First-principles data

Ru2 Sb2 Y1 (space group I4/mmm, No. 139) by DFT-r2SCAN => c-axis resistivity scaling figure of merit (ρ0λ) 12.87 10⁻¹⁶ Ω m²
Rh1 Sn1 Ti1 (space group P6₃/mmc, No. 194), lattice parameters set to TiRhGe values by DFT-PBEsol => c-axis resistivity scaling figure of merit (ρ0λ) 4.348 10⁻¹⁶ Ω m²
Ga3 Si1 Sr1 (space group I4mm, No. 107) by DFT-PBEsol => c-axis resistivity scaling figure of merit (ρ0λ) 52.93 10⁻¹⁶ Ω m², νH 0.273, polycrystalline longitudinal elastic wave velocity vl 4.463 km s⁻¹, polycrystalline shear wave velocity 2.494 km s⁻¹, Debye temperature (elastic) 303.0 K
Au2 Si1 Y3 (space group P4/mmm, No. 123) by DFT-r2SCAN => c-axis resistivity scaling figure of merit (ρ0λ) 24.54 10⁻¹⁶ Ω m²
Ni2 Pd1 Pt1 Si2 (space group P4mm, No. 99), -0.8% [001] uniaxial strain by DFT-PBEsol => c-axis resistivity scaling figure of merit (ρ0λ) 34.08 10⁻¹⁶ Ω m², ΔE vs. the undeformed cell 0.649 meV/atom, uniaxial normal stress (compression negative) -2.167 GPa
Ge2 Pt1 Si1 Sr1 (space group I4mm, No. 107) by DFT-r2SCAN => c-axis resistivity scaling figure of merit (ρ0λ) 18.13 10⁻¹⁶ Ω m²
Ag1 Ba2 Sr2 (space group P4/mmm, No. 123) by DFT-r2SCAN => c-axis resistivity scaling figure of merit (ρ0λ) 28.86 10⁻¹⁶ Ω m²
Cu2 Hf1 Y3 (space group P4/mmm, No. 123) by DFT-r2SCAN => c-axis resistivity scaling figure of merit (ρ0λ) 33.19 10⁻¹⁶ Ω m²
La1 Si2 Zn2 (space group P4/mmm, No. 123) by DFT-PBEsol (remark: doubtful) => c-axis resistivity scaling figure of merit (ρ0λ) 15.33 10⁻¹⁶ Ω m²
dizirconium silicide (Zr₂Si) (space group I4/mcm, No. 140) by DFT-PBEsol => c-axis resistivity scaling figure of merit (ρ0λ) 11.95 10⁻¹⁶ Ω m²
Ga1 Ge5 (space group P-3m1, No. 164) by DFT-PBEsol => c-axis resistivity scaling figure of merit (ρ0λ) 6.344 10⁻¹⁶ Ω m²
Al3 Hf2 Pd1 (space group R-3m, No. 166), lattice parameters set to Hf₂NiAl₃ values by DFT-PBEsol => c-axis resistivity scaling figure of merit (ρ0λ) 10.94 10⁻¹⁶ Ω m²